Simulation summary

Ta2AgF12 (P-1) | HSE06+D3(BJ) (remark: doubtful: it includes the strain energy of another functional's geometry) | formation energy: -2.80 eV/atom
NbW3Co2Ni2Ge4 (Pm) | DFT-r2SCAN | formation energy: -0.08 eV/atom